{"formula": "Pb3SnS3Se", "sg": "Cm", "xc": "optB86b-vdW", "calculated occupied-unoccupied gap [eV]": 0.049}
{"formula": "Cd7Se5Te2", "sg": "R3m", "case": "Li substituting for Cd (site 7 of 7), 1 in 21", "xc": "r²SCAN+D3(BJ)-ATM", "calculated occupied-unoccupied gap [eV]": 0.000}
{"formula": "kesterite copper zinc tin sulphide", "case": "point defect Si_Sn, 1/5 substitution", "xc": "DFT-PBEsol", "calculated occupied-unoccupied gap [eV]": 0.290}
{"formula": "In4Al4As3Sb5", "sg": "Fmm2, No. 42", "case": "point defect As_Al^{0} (next to 2 As and 2 Sb), 32-atom supercell", "xc": "DD-r²SCANH", "calculated occupied-unoccupied gap [eV]": 0.174}